Computed values

Calculations on a Hf dopant on a Zr site (HfZr) (site 1 of 2) in Zr3Ir2NiZn2Ga (space group Cm) (1/9 substitution) with vdW-DF3-opt1 yield a density of states within about 0.4 eV of the Fermi level of 0.641 states/eV per atom. With BEEF-vdW, we obtain for Ca3LaInSnGe4 (space group Pm) a formation energy of -0.59 eV/atom. With LDA, we obtain for the (11-20) surface of Ga3B2P3Sb2 (space group R3m) (5.6 Å film) (remark: doubtful: it includes the strain energy of another functional's geometry) a surface energy of 0.71 J/m2. With r2SCAN, we obtain for a neutral missing Ge atom (VGe) (site 2 of 2) in YGe2TaO8 (space group I-4m2) (cell size N_atoms = 36) a mean outward shift of the defect site's first shell of neighbours of -0.272 Å and a largest shift of a host atom of 0.546 Å.